Calculated properties

- Au<sub>2</sub>InGaSe<sub>2</sub>Te<sub>2</sub> in C2: DFT (PBEsol) (remark: doubtful: the gap is so narrow that the bands may be crossed or inverted) calculated band gap E<sub>g</sub> 0.04 eV
- PbGeP<sub>2</sub> in I-42d: hybrid DFT (HSE06) calculated band gap E<sub>g</sub> 0.29 eV
- ordered PbS<sub>0.4</sub>Te<sub>0.6</sub> in C2/m: hybrid DFT (HSE06) calculated band gap E<sub>g</sub> 0.97 eV
- KAsF<sub>6</sub> in R-3, -1.5% uniaxial strain along [0001]: hybrid DFT (HSE06) calculated band gap E<sub>g</sub> 8.16 eV